1. dissociation of adsorbed Al(CH$_3$)$_2$Cl into adsorbed Al(CH$_3$)Cl and CH$_3$ on mixed Al/Rh-terminated RhAl(110) precovered with 15.8 aluminum atoms per nm², slab cell with a surface area of 1.01 nm²: r2SCAN+rVV10//rev-vdW-DF2 (remark: the same calculation in rev-vdW-DF2 missed its lab check on clean surfaces' barriers; the surface itself rearranges) reaction barrier measured from the adsorbed reactant 0.08 eV, transition-state energy relative to the gas-phase reactant -1.23 eV, difference in gas-referenced transition-state energy between the covered and clean surfaces (covered − clean) 0.61 eV
2. indium zinc oxide (amorphous, 1 In per 1 Zn), Zn atom (bonded to 4 O at 1.94 to 2.11 Å), pristine, quenched model 5: LAK on r2SCAN geometries (remark: such values missed their lab check; a learned potential made the glass) ⁶⁷Zn quadrupole coupling constant (C_Q) 19.4 MHz
3. RuCl2(CO)3 adsorbed on Ru(0001) precovered with 7.9 NH per nm², 1.02 nm² cell: RPBE//rev-vdW-DF2 (remark: the same calculation in rev-vdW-DF2 missed its lab check on clean surfaces; the layer rearranges into a higher form than its reference, and a lower one may exist; an adsorbed state may be short-lived; it may split as it lands) coverage-induced change in adsorption energy from the clean surface (positive if weaker) 2.25 eV
4. interstitial H near the interface of SiO2 on relaxed Si0.25Ge0.75(001), 0.6 Å deep in Si$_{0.25}$Ge$_{0.75}$ from interface 2, bonded to 2 Si in the +1 charge state and to 1 Si in the -1 state: HSE06 hybrid DFT (remark: one site in one model; its rebonding leaves an atom further out short of a bond) net spin magnetic moment in charge state -1 0.00 Bohr magnetons, nearest-neighbour distance of the H atom (H–Si), q = -1 1.508 Å, intrinsic atomic orbital (IAO) partial charge of H in charge state -1 -0.17 e
5. unsupported 5-cation-layer HfO$_2$ (211) slab cleaved from the antipolar Pbca phase, orientation given for a 10.0 × 5.2 × 5.0 Å bulk cell, each surface with 4 NH in place of 4 O per 89 Å²: r2SCAN+rVV10 (remark: not checked against measurements; sensitive to the arrangement of H; the k-mesh can miss a band edge) electron affinity (EA) based on the bulk conduction band edge, averaged over the top and bottom surfaces 1.78 eV
6. single W adatom at a close-packed step of Ta(110): DFT (PBEsol) (remark: the same calculation in r2SCAN+rVV10 missed its lab check on metal adatoms) atomic adsorption energy at the ascending step edge, relative to the free atom (negative if bound) -8.283 eV
7. a single Pt adatom at a B step (with a triangular microfacet) of Al(111): transition-state theory on r2SCAN+rVV10 (remark: this method missed its lab check on barriers; the adatom is metastable, as it's lower once it enters or rearranges the surface) interlayer mass-transport rate per path, hopping mechanism, downward, at 25 °C 0.26 s⁻¹, interlayer mass-transport rate per path, hopping mechanism, downward, at 100 °C 100 s⁻¹, interlayer mass-transport rate per path, hopping mechanism, downward, at 250 °C 95000 s⁻¹, interlayer mass-transport rate per path, hopping mechanism, downward, at 400 °C 4.1e+06 s⁻¹
8. 4-atom Mg cluster on α-cristobalite SiO$_2$(101) at 4.9 F nm⁻², most stable structure located, not reacted with the substrate: DFT (PBEsol) (remark: the same calculation in r2SCAN+rVV10 missed its lab check) E$_b$ = [n E$_{adatom}$/slab − E$_{cluster}$/slab − (n − 1) E$_{slab}$]/n 0.43 eV, dissociation energy for loss of one atom as an isolated adatom 1.07 eV, formation energy per metal atom (reference: bulk metal) 1.24 eV, binding energy per atom relative to free atoms (positive = bound) 0.48 eV, fragmentation energy into adsorbed clusters of 2 and 2 atoms 1.40 eV
9. C-type Y$_2$O$_3$, Ca$_{Y}$–Ge$_{Y}$ center, lowest formation energy configuration for each q: DD-r2SCAN (remark: the supercell may bias an open shell's anisotropy; not checked against measurements) minimum dE_f/dε over defect orientations for biaxial tensile strain in the (001) plane, q = +1, E$_F$ at the VBM 33 meV/%, max. slope of formation energy vs. (001) biaxial tensile strain across orientational variants of the defect, q = +1, E$_F$ = VBM 93 meV/%, minimum ∂E$_{form}$/∂ε over orientations, uniaxial tension along [110] with lateral relaxation, charge state +1, Fermi level at E$_v$ -4 meV/%, strain coefficient of the formation energy (tension positive) for uniaxial loading along [110] with free lateral relaxation, most positive over orientations, charge +1, Fermi level at E$_V$ 46 meV/%
10. wurtzite Zn$_{0.67}$Mg$_{0.33}$O with gallium substituted on 4.17% of cation sites and a compensating cation-vacancy concentration of 2.08% of cation sites, zero stress, one Zn$_{29}$Mg$_{16}$Ga$_2$O$_{48}$ special quasirandom structure (SQS): HSE06 hybrid DFT (remark: not checked against measurements) clamped static relative permittivity perpendicular to the c axis 7.10, static dielectric constant along c at fixed strain 8.44
11. one C atom on free-standing graphene with a divacancy whose 4 rim atoms are replaced by N and O in turn: rev-vdW-DF2 on r2SCAN+rVV10 geometries (remark: r2SCAN+rVV10 missed the one such barrier measured; changing places with one of the sheet's atoms may be far easier; partly strain, at r2SCAN+rVV10's lattice constant) energy at the permeation saddle point (free-atom limit taken as zero) -2.27 eV, TS energy for passing through the layer relative to the pristine-layer adatom -0.94 eV
12. aqueous conversion of [Ce(C2H6O2)(H2O)6]³⁺ (distorted square antiprismatic, doublet, ligand bound by 2 alcohol OH, protonated at coordinated alcohol O ×2) to [Ce(C2H6O2)(H2O)8]³⁺ (tricapped trigonal prismatic, doublet, ligand bound by 1 alcohol OH, protonated at alcohol O and coordinated alcohol O), balanced by liquid water; ligand, in any protonation state: ethylene glycol: r2SCAN-D4/SMD//B3LYP-D4 with no outer waters (remark: not checked against measurements; Ce's f orbital was held fixed, which can move it by several kJ/mol) standard-state Gibbs free energy change (25 °C) -3.1 kJ/mol